Calculations on the band of the antisymmetric C-H stretch of CH3 bonded to C (4 modes per cell) at the reacting site after the step Ru(dmbd)(CO)3 → Ru(dmbd)(CO)2* + CO* (dmbd = 2,3-dimethylbutadiene) on clean Mo(110) (cell area 1.1 nm²) with PBEsol (remark: such values missed their lab check in r2SCAN+rVV10; the product may have lower forms) yield an intensity-weighted average harmonic wavenumber of 2990 1/cm. With HSE06 at r²SCAN's lattice, we obtain for a pair made of aluminum on the zinc site and an interstitial hydrogen atom (Al_Zn–Hᵢ) in zinc blende ZnS (F4̄3m) (charge 0, C3v symmetry, local vibrational mode: the 3rd highest of 5, 2-fold degenerate) a vibrational wavenumber in the harmonic approximation using a cell with 64 sites and a single k point of 429 1/cm. With PBEsol, we obtain for the band of the bend of CH bonded to two C and Cu (the 5th highest in wavenumber of 8 such; one mode per cell) at the reacting site after the step RuCp2 → Ru(C5H5)* + C5H5* on bare Cu(111) (0.9 nm² cell) (remark: such values missed their lab check in r2SCAN+rVV10; the product may have lower forms) a harm. freq. of 816 1/cm. Calculations on the band of the Si-O stretch of OH bonded to Si (one mode per cell) at the reacting site after the step O-MoCl4* + H2S → O-MoCl3(SH)* + HCl (earlier: MoCl5 binds at O-H and loses Cl as HCl) on α-cristobalite SiO₂(101) surface with 4.9 single silanol groups per nm² (cell area 1.6 nm²) with PBEsol (remark: such values missed their lab check in r2SCAN+rVV10; the product may have lower forms) yield a harm. freq. of 890 1/cm. With rev-vdW-DF2, we obtain for the band of the symmetric Ru-C stretch of CH3 bonded to three Ru (2 modes per cell) at the reacting site before the step AlMe2* → AlMe* + Me* (earlier: AlMe3 monomer dissociates at its bond to Me) on clean Ru(0001) (cell area 1.0 nm²) (remark: such values missed their lab check in r2SCAN+rVV10; one Me had left the Al atom beforehand, which the equation doesn't show; other bonds also changed, which the equation doesn't show) an intensity-weighted average harmonic wavenumber of 374 1/cm. With HSE06, we obtain for a pair made of a carbon substitutional and an interstitial hydrogen atom (C_Ge–Hᵢ) in diamond-cubic Ge (Fd3̄m) (at the measured lattice, charge 0, C3v symmetry, local vibrational mode: the 2nd highest of 4, a bend or wag of H across its bond to C, 2-fold degenerate) a vibrational wavenumber in the harmonic approximation using a cell with 64 sites and a single k point of 955 1/cm. With PBEsol at r²SCAN's lattice, we obtain for a pair made of tellurium on the arsenic site and an interstitial hydrogen atom (Te_As–Hᵢ) in zinc blende AlAs (charge 0, C3v symmetry, local vibrational mode: the highest of 2, mainly a stretch of Al-H) a vibrational wavenumber in the harmonic approximation using a cell with 64 sites and a single k point of 1433 1/cm. With RPBE at r²SCAN's lattice, we obtain for a pair made of arsenic on the nitrogen site and boron on the gallium site (As_N–B_Ga) in wurtzite GaN (P6₃mc) (charge 0, Cs symmetry, local vibrational mode: the 3rd highest of 5, in a phonon gap) (remark: its lab check passed, but had no case like this) a harm. freq. of 442 1/cm.